According to r2SCAN meta-GGA, a Ga atom (neighbours O at 1.81, 1.88 and 1.96 Å; H at 1.57 Å; nearest metal Zn at 2.79 Å; 1.57 Å from the defect) at an O vacancy holding two H (charge 0; as two H on metals; the missing O was bonded to 1 In, 1 Ga and 2 Zn; nearest metals In at 1.9 Å, Zn at 2.4 Å, Zn at 2.4 Å, Ga at 2.7 Å and Zn at 3.4 Å) in amorphous mixed oxide of indium, gallium and zinc in the atomic proportions 1:1:2 (remark: not checked against measurements; a learned potential made the glass; includes a lasting rearrangement of the glass; with the core hole its sign may differ) has an initial-state Ga 1s core-level binding energy shift relative to the Ga average in the defect-free film of 0.22 eV and an initial-state Ga 1s core-level shift (CLS) from the same atom's binding energy in the pristine structure of 0.59 eV. According to RPBE at r2SCAN's lattice, interstitial H in monoclinic ZrO2 (P21/c) (charge -1, C1 symmetry) has an average H–Zr bond length over 2 bonds to the defect H of 2.004 Å. At the HSE06 hybrid DFT level, wurtzite AlN co-doped with Mg (12.5% of cation sites) and W (4.17% of cation sites) (stress-free, Al$_{40}$Mg$_6$W$_2$N$_{48}$ SQS supercell, one configuration, monodomain) (remark: not checked against measurements) shows a stress-form piezoelectric constant (e33) of 1.83 C m⁻², a stress-form piezoelectric constant (e31) of -0.59 C m⁻², a stress-form piezoelectric constant (e15) of -0.27 C m⁻² and a piezoelectric modulus e$_{31}$,f of a laterally clamped film of -1.28 C m⁻². According to DFT (PBEsol), hcp Ru (11$\bar{2}$2)[1$\bar{1}$00] symmetric tilt grain boundary containing Ni (areal solute density 1/0.95 nm⁻²) (remark: only its sign in r2SCAN was checked against measurements) has a free-surface minus interface segregation energy per solute atom (Rice-Wang, negative = embrittling), with the most stable site on either fracture surface of -0.60 eV. At the r2SCAN+rVV10 level, the reaction BuPO3H2 → O2P(OH)Bu* + H* (by O-H scission; BuPO3H2 = butylphosphonic acid) on amorphous Ta$_2$O$_5$ with 4.7 OH/nm² (surface cell area 1.27 nm²) (remark: not checked against measurements; one patch of a glass that a learned potential made; the slab has a lower form) shows a reaction energy with the products still adsorbed, referenced to the separated reactants of -1.96 eV. According to HSE06 + Boltzmann transport with a constant mean free path, B2 LiPd (r2SCAN lattice parameters and atomic positions) (remark: the same calculation in r2SCAN missed its lab check) has a normal Hall coefficient at 295 K (low field, negative for n-type conduction) of -1.57 ×10⁻¹⁰ m³/C. At the r2SCAN+rVV10 level, a surface O atom (bonded to H and In; donating an H bond to O; 0.4 Å above the adsorbate-free surface's top heavy atom) beside intact adsorbed SiMe2(NMe2)2 on amorphous InGaZnO$_4$ with 6.9 OH groups/nm² (surface concentration Γ = 0.86 nm⁻²) (remark: one small patch, and a learned potential made the glass; the surface is metastable, as it has a lower form; a bond of the surface opens) shows an interatomic distance between bonded O and H atoms of 0.97 Å, an interatomic distance between bonded O and In atoms of 2.03 Å and a donated H-bond length (H···O) of 2.18 Å. At the r2SCAN+rVV10 level, AlMe2Cl adsorbed on bare WC(0001), ending in W (1.14 intact molecules per nm²) (remark: at best metastable, as a reacted form is lower in r2SCAN+rVV10) shows an E$_{def}$(surface) of 0.20 eV, an E(adsorbate in adsorbed geometry) − E(relaxed free adsorbate) of 0.55 eV, an adsorbate-slab interaction energy, excluding deformation energies of -3.09 eV and a nonlocal dispersion component of E$_{ads}$ of -0.58 eV.